First-principles data

With BEEF-vdW on rev-vdW-DF2 geometries, we obtain for an ordered monolayer of the thiol C18H38S (R-SH → RS* + H*, R = octadecyl, H* on a surface anion) on bare rutile SnO2(110) (surface density 2.33 molecules per nm², 1 in each cell) (remark: this kind of calculation missed its lab check; sensitive to the slab's thickness; such changes were mostly too negative) a vacuum level shift ΔE$_{vac}$ on coating, excluding band bending of -1.03 eV. Calculations on one CH4 molecule in amorphous SiOCN with 11% H (modelled as Si40O40N18C10H14) (at one cell's lowest site, centred 2.79 Å from the nearest atom of the undisturbed glass, closest contact H to H 2.25 Å) with r2SCAN on r2SCAN+rVV10 geometries (remark: not checked against measurements; the glass is a bond-switching model) yield an incorporation energy relative to the isolated gas species (negative if bound) of -0.12 eV. Calculations on P at the (10-11)[1-210] symmetric tilt grain boundary in hcp Ru (most stable site, one solute atom per 0.66 nm²) with r2SCAN yield a minimum P-Ru distance from the solute of 2.46 Å, a QTAIM charge of the P solute of -0.37 e and a Voronoi volume of the P solute of 12.8 Å^3. Calculations on dissociation of adsorbed SiH$_3$I into adsorbed SiH$_2$I and an adsorbed H atom on Si-terminated PtSi(011) (axes b < a < c) with harmonic transition-state theory on RPBE//rev-vdW-DF2 (remark: the reactant is unbound in this method, so this means little) yield a base-10 logarithm of the forward reaction rate constant in s⁻¹ at 200 °C of 9.2, a base-10 logarithm of the forward reaction rate constant in s⁻¹ at 300 °C of 9.7 and a base-10 logarithm of the forward reaction rate constant in s⁻¹ at 400 °C of 10.0. With r2SCAN, we obtain for S solute at the 52.2° asymmetric (3 $\bar{4}$ 0)/(2 $\bar{1}$1 10) boundary, Σ75, in FCC Cu (most stable arrangement found, 8.34 solute atoms per nm²) (remark: the solute changed the boundary's structure; a lower structure may exist) a shortest S–Cu interatomic distance of 2.23 Å, an average Bader partial charge on solute sulfur atoms of -0.79 e and an avg. Voronoi volume (S solutes) of 14.1 Å^3. Calculations on La,F-codoped t-HfO$_2$ (P42/nmc) with 6.25% La on the cation sublattice and 3.12% F on the anion sublattice (σ = 0, single SQS configuration, Hf$_{30}$La$_2$O$_{62}$F$_2$) with r2SCAN (remark: not checked against measurements; the tetragonal cell has distorted in this method) yield a smallest pseudocubic lattice constant of 5.118 Å, an intermediate axis length of the pseudocubic unit cell of 5.121 Å and a longest pseudocubic lattice parameter of 5.286 Å. Calculations on Ge-substituted ZrO$_2$ (monoclinic, P21/c) with a Ge cation fraction of 25% (σ = 0, single SQS configuration, Zr$_{24}$Ge$_8$O$_{64}$) with r2SCAN+rVV10 (remark: the monoclinic phase is strongly distorted) yield a mean strain-clamped static permittivity, electronic plus ionic of 22.7, a lowest eigenvalue of the clamped static dielectric tensor of 16.4, a middle principal static relative permittivity at fixed strain of 22.9 and an ε$_{max}$^S (static, largest principal value) of 28.7. With r2SCAN on r2SCAN+rVV10 geometries, we obtain for a Cl atom (bonded to 2 Ti of the surface) of the adsorbed product of the step MoO2Cl* → MoO2* + Cl* (earlier: MoO2Cl2 dissociates at its bond to Cl) on bare anatase TiO2(101) (coverage 0.86 per nm²) (remark: the product may have lower forms) a ground-state Bader charge of Cl of -0.59 e, a Cl Bader charge (core-hole state, incl. hole charge) of 0.05 e and a core-hole-induced increase in the adsorbate's Bader electron count (overestimates CT) of 0.25. With PBE0-D3(BJ)//ωB97X-D3(BJ), we obtain for the reactant complex of the gas-phase reaction HfCp2Cl2 + HOSiH2OSiH2OH → Hf(OSiH2OSiH2OH)Cp2Cl + HCl (singlet; second reactant: a molecular model of a pair of neighbouring silanols; surface modeled: silica) (remark: not checked against measurements) a H(298 K) − ΣH(free reactants, 298 K) of -49.2 kJ/mol. Calculations on the gas-phase reaction cyclo[CH2CH2CH2CH2CHCH] → cyclo[CCHCH2CH2CH2CH] + H2 with rev-vdW-DF2//PBE0-D3(BJ) (remark: not checked against measurements) yield a heat of reaction, ΔH, at 298 K of 266.0 kJ/mol. Calculations on Ru in place of one Si atom in the top plane of the Si-terminated C54-TiSi2(111) surface (axes a < b < c) with BEEF-vdW on rescaled rev-vdW-DF2 geometries (remark: the same calculation in rev-vdW-DF2 missed its lab check on pure metals; the clean surface is partly reconstructed) yield a substitutional formation energy E$_{form}$ (Ru supplied by solid ruthenium, Si removed to solid silicon) of 0.87 eV and a seg. energy (ref. like site at depth 4.4 Å, negative favors this site) of -0.17 eV. With r2SCAN with HSE06 band edges, we obtain for Cu$_{i}$ in alpha-Ga$_2$O$_3$ (remark: a lower state may be missing) a ZPL for capture of a valence-band hole (initial charge state +1) of 2.74 eV, a relaxation energy for hole capture in charge state +1 of 1.20 eV, a mean phonon energy of the q → q + 1 hole-capture transition with q = +1 of 56 meV, a Huang–Rhys factor S (lower bound, hole capture, q = +1) of 21.5, a crossing-point barrier for nonradiative multiphonon hole capture by the center in charge state +1 of 0.50 eV and an emission FWHM at 300 K for hole capture in charge state +1 of 0.68 eV. Calculations on an O vacancy holding one H in amorphous Ga-Zn oxide (Ga:Zn = 1:2) (average over sites) with r2SCAN (remark: a learned potential made the glass; not checked against measurements; the RPA puts such levels lower in energy; some of its traps are shallow in r2SCAN, and may ionise in a larger cell) yield a charge-state transition level (+/-) under the CBM of -0.61 eV and a position of the +1/-1 charge-state transition below the conduction band bottom, once each charge state has taken any downhill hop of -0.68 eV. With HSE06 on r2SCAN geometries, we obtain for an In atom (with a share of the trapped electrons; neighbours O at 2.11, 2.18, 2.21 and 2.38 Å; nearest metal Ga at 2.76 Å; 3.03 Å from the defect) at interstitial H (charge -1; as a hydroxyl; nearest metals Zn at 2.7 Å, Ga at 2.7 Å, Zn at 2.7 Å, In at 2.8 Å and In at 3.0 Å) in a-In–Ga–Zn–O with cation ratio In:Ga:Zn = 4:2:3 (remark: such values missed their lab check, which had only other elements; a learned potential made the glass; metals trap two of the electrons, and in HSE06 such forms are almost never as stable as charge +1; includes a lasting rearrangement of the glass; the sign means little, as η is near 1) an indium-115 quadrupolar coupling C_Q of -222 MHz and a quadrupolar asymmetry parameter η$_Q$ of 0.98. Calculations on an unsupported (100) film with a thickness of 0.45 nm, made of IrAl (#221) (3-atomic-layer slab, Al termination on both surfaces, 300 K, current ∥ [010]) with RPBE on rescaled r2SCAN geometries (remark: not checked against measurements) yield a Sharvin conductance per width G$_{Sh}$/W at a Fermi-level offset of -0.2 eV of 4.65 G₀/nm, a Sharvin conductance per width G$_{Sh}$/W at a Fermi-level offset of -0.1 eV of 5.21 G₀/nm, a Sharvin conductance per width G$_{Sh}$/W at a Fermi-level offset of +0.1 eV of 6.74 G₀/nm and a Sharvin conductance per width G$_{Sh}$/W at a Fermi-level offset of +0.2 eV of 7.00 G₀/nm. Calculations on the Si-terminated MoSi$_2$(10$\bar{1}$1) slab (hexagonal bulk structure) with CHCHCCH adsorbed with r2SCAN+rVV10//rev-vdW-DF2 (remark: the same calculation in rev-vdW-DF2 missed its lab check) yield an E$_f$ (vs. CH$_4$(g), H$_2$(g)) of 4.24 eV.